First-principles data

1. Mg<sub>2</sub>Pb<sub>5</sub>S<sub>5</sub>Se<sub>2</sub> (space group No. 160): PET-OMAD-S (machine-learned potential) Voigt–Reuss–Hill shear modulus 27.91 GPa, modulus of elasticity (Hill average) 71.87 GPa, elastic tensor component C<sub>11</sub> 84.68 GPa, elastic tensor component C<sub>12</sub> 34.01 GPa, elastic tensor component C<sub>13</sub> 45.29 GPa, elastic tensor component C<sub>33</sub> 91.12 GPa
2. PbPd<sub>6</sub>Bi (space group No. 65), ordered variant in Cmmm: vdW-DF2 density of states within about 0.4 eV of the Fermi energy 0.450 states/eV per atom
3. cubic molybdenum monocarbide (space group No. 225): vdW-DF-cx heat of formation 0.06 eV atom⁻¹ [measured: MoC (phase not stated): formation enthalpy = -2 kcal/mol (298 K)]
4. TiWRu2Si4 (space group P2/m): mBEEF density of states within about 0.2 eV of the Fermi energy 0.503 states/eV per atom